Computed values

crystal, space group, case, functional, remark, result
Al, "Fm-3m, #225", "freestanding 0.95-nm-diameter nanowire oriented along the [111] direction, 31 atoms per repeat", r2SCAN, this method missed its lab check on elements' work functions, work function 3.86 eV
Ir, Fm-3m, "free-standing 1.78 nm thick (111) film, 8 atomic layers, with 7.8 O atoms/nm² adsorbed in an ordered layer on the top face", PBEsol on rescaled r2SCAN geometries, this method missed its lab check on elements' work functions, mean work function φ (upper and lower surfaces) 5.80 eV
TaAs (tantalum arsenide), "I41md, #109", "substrate-free layer, 1.17 nm thick, parallel to the (001) plane, 8 atomic layers, unlike faces with the top one Ta-terminated", r2SCAN, "this method missed its lab check on elements' work functions; magnetic here, unlike the bulk, perhaps spuriously", mean work function φ (upper and lower surfaces) 4.63 eV
CH3C adlayer on the Al/Co-terminated CoAl(110) surface, -, 0.91 nm² cell, rev-vdW-DF2, the program warned about an electronic state, surface work function at 8.8 adsorbates/nm² 3.29 eV; Bader net charge per adsorbed species (mean) at 8.8/nm² -0.89 e
Ru(10-11) surface with a cyclopentadienyl adlayer, -, 1.59 nm² cell, rev-vdW-DF2, "a forced packing, past saturation", surface work function at 4.4 adsorbates/nm² 4.26 eV; Bader net charge per adsorbed species (mean) at 4.4/nm² -0.48 e
an adlayer of NH2 on N-terminated ε-TaN(10-11), -, 1.12 nm² cell, rev-vdW-DF2, -, surface work function at 8.9 adsorbates/nm² 3.19 eV; Bader net charge per adsorbed species (mean) at 8.9/nm² -0.53 e; surface work function at 9.8 adsorbates/nm² 3.19 eV; Bader net charge per adsorbed species (mean) at 9.8/nm² -0.53 e; surface work function at 10.7 adsorbates/nm² 3.21 eV; Bader net charge per adsorbed species (mean) at 10.7/nm² -0.53 e
IrAl intermetallic, "Pm-3m, #221", "freestanding 1.47-nm-diameter nanowire oriented along the [100] direction, 38 atoms per repeat, as Al19Ir19", RPBE on rescaled r2SCAN geometries, this method missed its lab check on elements' work functions, work function 4.30 eV
isolated Au atom on unsupported graphene with a 21.8° tilt GB made up of five- and seven-membered rings, -, "where it lands, in a periodic sheet of 96 atoms", r2SCAN+rVV10, -, work function of the face carrying the atom 4.59 eV